First-principles data

Task: estimate the PBEsol ΔSCF on HSE06 geometries result for an N atom (bonded to 1 Si at 1.79 Å and 3 Ga at 1.98 to 2.03 Å; bonded to the added Si; 1.5 Å into the GaN from the interface at the Ga face (0001) of GaN) at a Ga dangling bond (backed by three N) with Si in place of the Ga (charge +1; spin moment 1 μB; 1.0 Å into the GaN from the interface at the Ga face (0001) of GaN) in a stack of Al2SiO5 on GaN(0001) (remark: atoms' shifts narrowly missed their lab check; one small model of the interface).
Answer: initial-state N 1s binding energy shift relative to the same atom in the defect-free structure 1.09 eV and N 1s chemical shift due to final-state effects, relative to the same atom in the defect-free system -0.05 eV